DFT results

Within HSE06 hybrid DFT, P substituting for S (next to 6 Y) in SrY2S3 in P-3m1 (1 in 12) is found to have a substitutional energy of 0.20 eV.
Within HSE06 hybrid DFT, the (010) surface of Mn2Rh3Ge in Cmmm (19.2 Å film) is found to have a DOS near E_F (about ±0.2 eV) of 0.244 states/eV per atom, a spin polarization around the Fermi energy of 5.74 % and a largest local spin magnetic moment μ_spin of 4.396 μB.
Ga4B2As3Sb3 in P3m1 was studied in SG4, where its bulk modulus B equals 67 GPa.
Within r2SCAN+rVV10, a neutral Co vacancy in Sc5Co2As in Fmmm (32-atom cell) is found to have a DOS near E_F (about ±0.4 eV) of 0.894 states/eV per atom.
Sr₂LaRh in R3m was studied in PET-OMAD-S (machine-learned potential), where its bulk modulus B equals 15 GPa.
the (101̄0) HfPdIn surface in P6̄2m (slab thickness = 6.6 Å) was studied in r2SCAN meta-GGA, where its surface energy σ equals 1.80 J m⁻².
Sn_Ge in Ti₄GeN₃ in P6₃/mmc (x_Sn = 25%) was studied in r2SCAN+SOC, where its DOS near E_F (about ±0.4 eV) equals 0.459 states/eV per atom.
Cu₅Co₃Ni₆ in Cm was studied in GGA-PBEsol, where its V/N equals 10.7 Å^3/atom.
Within GGA-PBEsol, a neutral N vacancy (site 3 of 4) in ScIn6AlN8 in C2/m (32-atom cell, from the pure elements) is found to have a defect formation enthalpy ΔH_f of 2.31 eV.
Within GGA-PBEsol, MnFeAl₂ in I4̄m2 is found to have a DOS near E_F (about ±0.4 eV) of 0.756 states/eV per atom, a spin polarization around the Fermi energy of -34.85 % and a largest local spin magnetic moment μ_spin of 2.501 μB.
the (101̄1) TaNi₂P₂ surface in P3̄m1 (slab thickness = 13.8 Å) was studied in TM, where its E_vac − E_F equals 4.53 eV.
Within HSE03, a neutral Cu-on-Si antisite in CaCu6Si2 in P4/mmm (36-atom cell) is found to have a DOS near E_F (about ±0.4 eV) of 0.287 states/eV per atom.